compound  space group  theory  net moment [μB per atom]
Na2Y2CdTe5  P3m1  r2SCAN+rVV10  0.00